formula & symmetry & theory & lattice mismatch strain on 4H-SiC(0001) (best simple match) [%] \\
\hline
MgBe2Te3 & Cmc21 & DFT-r2SCAN & 15.2 \\